diamond (carbon), Cr on a lattice site, q = -1, 1 unpaired spin by r²SCAN (remark: rough, as its electronic state depends on the k-points) -> displacement of Cr from the lattice site 0.01 Å